First-principles data

According to r2SCAN, Mn3Co4Ga (space group P4/mmm) (remark: doubtful: it includes the strain energy of another functional's geometry) has a formation energy of -0.18 eV per atom.
At the PBEsol level, cubic NbMo (space group Pm-3m) (-2% uniaxial strain parallel to [110]) shows a lowest optical phonon at the zone centre (negative if imaginary) of 254.9 cm⁻¹.
At the HSE06+D3 level, triclinic Al2Si4Se11 (space group P-1) (remark: doubtful) shows an electron effective mass of 0.76 electron masses.
At the PBEsol level, triclinic GaBiSe2 (space group P-1) (with the lattice vectors of GaBiS2) shows a mean distance to the nearest neighbour of 2.527 Å and a mean distance from the Se site to its 4 nearest neighbours of 2.533 Å.
At the PBEsol level, orthorhombic MoIr (space group Pnma) shows a formation energy of -0.31 eV per atom.
At the vdW-DF2 level, monoclinic CsHTe (space group P21/m) shows a hole mass (harmonic mean over directions) of 0.776 m_e.
At the PBEsol level, trigonal Ni2TeSe6 (space group P-31m) (remark: without LO-TO splitting) shows a highest zone-center phonon of 233 cm⁻¹.
According to HSE12s, Zr4AlIn (space group Pmmn) (remark: doubtful: it includes the strain energy of another functional's geometry) has an energy relative to the P-6m2 order of -4.795 meV/atom.